Task: estimate the PBEsol ΔSCF on r2SCAN+rVV10 geometries result for a surface W atom (bonded to O and 10 W, and to N of the adsorbate; 1.1 Å below the adsorbate-free surface's top heavy atom; one of 2 alike) beside the adsorbed product of the step N2H4 → NHNH2* + H* (N2H4 dissociates at a bond to H) on W(110)-(2×1)-O (θ = 1/2, 3-fold hollow sites) (adsorbed at an areal density of 0.88/nm²) (remark: its lab check passed, but had no case like this; the product may have lower forms).
Answer: W 4f7/2 BE (vs. E_F, one-point calibration to experiment) 31.52 eV and tungsten 4f7/2 core-electron binding energy shift (ΔCEBE) from the same level in the substrate 0.13 eV